[PET-OMat-S (machine-learned potential)] Ga12 V1 in Im-3: volume per atom = 17.5 Å³/atom